First-principles data

| Crystal | Symmetry | System | Theory | Remark | Result |
|---|---|---|---|---|---|
| SiGe | C2/m | (001) surface, 20.1 Å film, hydrogen-capped | r2SCAN | - | electron affinity 3.77 eV |
| tin(IV) oxide | I4/m | (100) surface plane, 10.7 Å thick | MACE-MPA-0 (machine-learned potential) | - | surface energy 0.76 J/m² |
| KFe2S3 | Cmcm | - | PBE | doubtful | density of states within about 0.4 eV of the Fermi level 0.667 states/eV per atom |
| SnSiO4 | P-421m | (100) surface, 9.1 Å film | PBE | - | surface energy 0.75 J/m² |